| crystal | space group | method | remark | energy of mixing from Co7Ag3 and Co7Cu3 in the Amm2 structure [meV/atom] |
|---|---|---|---|---|
| Co7Cu2Ag | Amm2, No. 38 | optPBE-vdW | doubtful: it includes the strain energy of another functional's geometry | 7.220 |